Simulation summary

TiNbPdZn (P4mm), (110) surface plane, film thickness 4.0 Å; PET-OMAD-S (machine-learned potential); surface energy σ: 1.77 J m⁻²